According to MPB, on r²SCAN with the gap of HSE06, trigonal InGeTe3 in P-31m has a smallest distance between the centers of two waveguides for 1310 nm light of 783 nm.

According to DFT (r2SCAN), trigonal ZnAlON in P3m1 has an average sound velocity v_m of 4.79 km/s, a max. P-wave velocity V_P over all directions of 8.72 km/s, a min. single-crystal sound speed (all directions) of 3.92 km/s, a polycrystalline specific acoustic impedance ρv_L of 37.0 MRayl and a minimum lattice thermal conductivity at 300 K (Cahill model) of 1.41 W/(m K).

According to r²SCAN+rVV10, the hexagonal close-packed Tm(0001) surface has a surface formation energy of 1.27 J m-2.

At the r²SCAN+rVV10 level, orthorhombic MoPd2 in Immm shows a crystallographic density D_x of 11.67 g/cm3, a decomposition energy (negative if stable) of -17 meV/atom, a cohesive energy of the solid of 5.05 eV per atom and an electronic DOS g(E_F) of 0.66 per eV per atom.

According to DFT (r2SCAN), hexagonal SrAuP in P6_3/mmc has a mean atomic volume of 23.2 Å3/atom.

According to DFT (r2SCAN), glaserite-type Tl2MoO4 in P-3m1 has a net spin moment of 0.00 Bohr magnetons per atom.

In experiments on AlP (F-43m), the thermal conductivity is 0.9 W/(cm K) (zincblende) and the thermal conductivity is 92 W/(m K) (cubic). At the r²SCAN+rVV10 level, B3 AlP shows a r2SCAN phonon thermal conductivity in the a direction at 300 K from Boltzmann transport theory of 105.92 W/(m K), a b-axis lattice thermal conductivity at 300 K from the Boltzmann transport equation with r2SCAN of 105.92 W/(m K), a κ_L along c at 300 K (r2SCAN-BTE) of 105.92 W/(m K), a Λ at κ_cum/κ_L = 0.5 (r2SCAN phonon BTE, 300 K) of 219.3 nm, an isotope-pure κ_ph at T = 300 K, averaged over directions (BTE, r2SCAN) of 105.92 W/(m K) and a Γ_4ph/Γ_total of heat-carrying phonons (r2SCAN+vdW, 300 K) of 8.5 %.

At the perturbation theory (r²SCAN) level, antifluorite Be2C shows an ε_inf specified in the AMSET settings of 6.6.

At the DD-r²SCANH with spin-orbit coupling level, orthorhombic Sc2HfO5 in Cmcm shows a calculated E_gap of 7.74 eV.

According to hybrid DFT (HSE06), rhombohedral Ba4PtO6 in R-3c has a κ_L along a at 300 K (HSE06, BTE) of 2.43 W/(m K), a lattice contribution to the thermal conductivity along b at 300 K (Boltzmann transport, HSE06 hybrid functional) of 2.43 W/(m K), a lattice thermal cond. κ_latt ∥ c (T = 300 K, HSE06, Boltzmann eq.) of 2.91 W/(m K), a phonon mean free path at which the normalized cumulative κ_L reaches 0.5 (BTE with HSE06, T = 300 K) of 16.2 nm, a mean lattice contribution to the thermal conductivity at 300 K with all elements monoisotopic (Boltzmann equation, HSE06) of 2.60 W/(m K) and a fraction of the scattering of heat-carrying phonons arising from four-phonon (4ph) processes in an HSE06 Boltzmann transport calculation at 300 K of 6.3 %.

At the DFT (r2SCAN) level, orthorhombic CsN in Immm shows a mean atomic volume of 30.1 Å3/atom.

According to isotropic Eliashberg theory in r²SCAN, orthorhombic Zr3Co3In in Cmcm has an isotropic Migdal–Eliashberg critical temperature of 0.4 K.

At the r²SCAN+DMFT at 600 K with a fixed double counting, paramagnetic, with an assumed rate for phonons level, hexagonal TmMn6Si6 in P6/mmm shows a DMFT resistivity at 600 K of 102 μΩ-cm.

According to DFT (r2SCAN), rhombohedral TiNb3O6 in R-3 (temperature: 300, carriers: holes, doping: 19) has a thermoelectric power factor (PF) anisotropy ratio, best/worst axis, with hole doping optimized for the best axis (AMSET, T = 300 K) of 8.8, a figure of merit zT at 300 K and optimal hole doping, using an assumed value of κ_l of 0.36, a hole deformation potential of 1.7 eV, an ε_inf specified in the AMSET settings of 9.4, a static dielectric constant ε_s (AMSET input) of 22.3 and an effective polar phonon frequency in energy units of 60 meV.

According to Boltzmann equation in r²SCAN+U, with Ba's mass set to 40.1, tetragonal BaAu2O4 in I4_1/a (temperature: 300, mass of: Ba, mass: 40.1) has an off-diagonal fraction of the phonon thermal conductivity at 300 K in an r2SCAN+U BTE calculation with the mass of one atomic species changed of 2.01 %, a 4ph share of the total scattering rate of heat-carrying phonons at 300 K (r2SCAN+U phonon BTE, mass substitution on one element) of 4.1 %, a κ-weighted median phonon MFP at 300 K with mass substitution on one element (Boltzmann transport, r2SCAN with Hubbard U) of 101.2 nm, a lattice thermal conductivity along the a axis at 300 K from the Boltzmann transport equation using r²SCAN+U, with the mass of one element altered of 10.74 W/(m K), a κ_ph along b (300 K, Peierls–Boltzmann equation, r²SCAN+U, mass substitution on one element) of 10.74 W/(m K) and a phonon thermal conductivity in the c direction at 300 K from the BTE with r2SCAN+U force constants and an artificial mass for one element of 14.42 W/(m K).

At the DFT (r2SCAN) level, monoclinic CuInW2O8 in C2/c shows a highest principal lattice thermal conductivity (LTC) at 300 K from an r2SCAN phonon BTE calculation of 4.95 W/(m K).